First-principles data

* c-BAs, pair made of carbon replacing arsenic and carbon replacing arsenic, charge 0, Cs symmetry, local vibrational mode: the 2nd highest of 12 found about its light atoms: PBEsol at r2SCAN's lattice (remark: the structure may be metastable in r2SCAN; further local modes may be missing) harmonic wavenumber (64-site cell, one k-point) 892 cm-1
* cubic SrTiO3 (Pm-3m) with Ta on 3.7% of the Ti sites (6.2×10²⁰ cm⁻³), periodic array of neutral dopants, at the undoped r2SCAN lattice, no spin-orbit coupling: r²SCAN (remark: not checked against measurements; forms that distort the whole host were lower) number of free electrons per dopant 1